1. ordered Hg0.6Zn0.4Se (Cm, monoclinic): LDA (remark: doubtful: it includes the strain energy of another functional's geometry) heat of formation -0.4 eV/atom
2. ordered Mg3In0.5Al0.5 (P4/mmm, tetragonal): GGA-PBEsol heat of formation 0.0 eV/atom